Calculated properties

r2SCAN+rVV10 run on ZnGa4Sb4Te (P1, triclinic), (2 -1 2) facet finished: surface energy σ = 0.63 J m-2